KVBr5Cl [Imm2]
functional: PBEsol
remark: doubtful
m_h* (harmonic average over directions): 1.292 m0

CsNbO3 [R3m]
functional: MS-PBEl
remark: doubtful
m_h* (harmonic average over directions): 2.633 m0

Li2AgBiBr6 [R3]
functional: PBEsol
m_h* (harmonic average over directions): 1.345 m0
modulus of rigidity (Hill average): 8.67 GPa
Hill-averaged Young's modulus: 23.38 GPa
c11: 38.39 GPa
c12: 20.66 GPa

Ca2AuO2Br [R-3m]
functional: PBEsol
remark: doubtful
m_h* (harmonic average over directions): 6.795 m0

CsLi2ScBr6 [R-3]
functional: PBEsol
remark: doubtful
m_h* (harmonic average over directions): 1.017 m0

CaAg2Se2 [P-3m1]
functional: r2SCAN
m_h* (harmonic average over directions): 0.629 m0

Cd5S2Te3 [I-4m2]
functional: PBEsol
m_h* (harmonic average over directions): 0.159 m0
modulus of rigidity (Hill average): 14.89 GPa
Hill-averaged Young's modulus: 40.47 GPa
c11: 74.97 GPa
c12: 30.56 GPa

NaScTi2O6 [R3]
functional: SG4
remark: doubtful
m_h* (harmonic average over directions): 2.542 m0

AlGa3O4 [C2]
functional: PBEsol
remark: doubtful
m_h* (harmonic average over directions): 0.733 m0

Pb2Zn2S3Se [P3m1]
functional: r2SCAN
m_h* (harmonic average over directions): 0.513 m0

AgInCl4 [I-4]
functional: PBEsol
remark: doubtful
m_h* (harmonic average over directions): 2.052 m0

Na2ZnSnS4 [I-42m]
functional: PBEsol
m_h* (harmonic average over directions): 1.555 m0
modulus of rigidity (Hill average): 7.89 GPa
Hill-averaged Young's modulus: 22.21 GPa
c11: 46.10 GPa
c12: 41.69 GPa
c13: 29.48 GPa